| Compound | Space group | System | Method | Remark | Result |
|---|---|---|---|---|---|
| InBSb2 | R3m | - | r²SCAN | - | near-Fermi-level density of states (DOS, window half-width ≈ 0.2 eV) 0.139 states/eV per atom |
| K2AgFeH6 | P4/mmm | - | PET-OMat-S (machine-learned potential) | - | minimum optical phonon frequency ω_min at the Γ point (imaginary modes negative) 66.53 1/cm |
| Ba2SbI | P4/mmm | (001) plane strained biaxially by +0.8% | revPBE+D3(BJ) | - | near-Fermi-level density of states (DOS, window half-width ≈ 0.2 eV) 0.096 states/eV per atom; elastic strain energy 0.999 meV/atom; mean in-plane normal stress in the tension-positive convention 0.504 GPa |
| ordered Hg0.5Cd0.5Se | P3m1 | - | Stillinger-Weber (force field) | without LO-TO splitting | top zone-centre optical mode 249 1/cm |
| HfMo2N3 | P63/mmc | +3% biaxial strain in (11-20), no Poisson relaxation | r²SCAN | - | near-Fermi-level density of states (DOS, window half-width ≈ 0.4 eV) 0.358 states/eV per atom; elastic strain energy 45.55 meV/atom; mean in-plane normal stress in the tension-positive convention 21.86 GPa |
| NaCdP | P63mc | - | LDA | - | atomic volume 23.9 Å³ per atom |
| Ti2N2O | Cmc21 | [100] axis strained uniaxially by -4.5% | vdW-DF | - | elastic strain energy 10.66 meV/atom; σ_uniaxial (tensile > 0) -4.249 GPa |
| In2Ga2As3Sb | R3m | +1.5% uniaxial strain along [0001] | WC | - | elastic strain energy 1.827 meV/atom; σ_uniaxial (tensile > 0) 1.428 GPa |
| YInAlN3 | Amm2 | - | PBE | doubtful: it includes the strain energy of another functional's geometry | formation energy -0.62 eV/atom |
| HgGeSe2 | Pmn21 | (001) plane strained biaxially by -2.4% | PBE | doubtful: it relaxed to a cell whose proportions differ from the given one's by over 8% | atomic volume 25.3 Å³ per atom |
| CoZnTe2 | P-4m2 | - | PBEsol | - | maximum spin magnetic moment on a single atom 1.604 μ_B |
| LiFeBiNbO6 | Pm | - | CHGNet 0.3.0 (machine-learned potential) | - | Voigt–Reuss–Hill shear modulus 25.59 GPa; polycrystalline Young's modulus (Hill) 64.66 GPa; Poisson's ratio (Voigt–Reuss–Hill average) 0.263; v_L (polycrystal) 3.874 km/s; transverse wave speed c_T in a polycrystalline solid 2.196 km/s; Debye temperature derived from elastic moduli 298.7 K |
| ordered CdS0.5Se0.5 | Pmn21 | - | LDA | - | relative energy vs. Cm ordering -0.958 meV/atom |
| YbCrMnBi2 | P3m1 | - | SCAN | 4f moments left out | magnetic moment per atom 0.10 μB per atom |
| ordered AlAs0.5Sb0.5 | Cm | Cm-type order, 44% pairs of dissimilar atoms | PBEsol | - | length of lattice vector a 21.78 Å; lattice constant b 4.193 Å; cell length c 7.253 Å; D_calc 3.998 g cm⁻³; mean nearest-neighbour (NN) spacing 2.527 Å; lattice angle β of the conventional cell 109.4 deg |
| KMgSb | P4/nmm | on the lattice of KMgBi | PBEsol | - | mean nearest-neighbour (NN) spacing 3.178 Å; Sb-site bond length averaged over the 4 nearest neighbours 2.937 Å |